Compound, Symmetry, Case, Functional, Density of states within about 0.2 eV of the Fermi level [states/eV per atom]
Ti2Mo2N3, I4/mmm, "(100) face, slab thickness = 6.3 Å", DFT-PBEsol, 0.609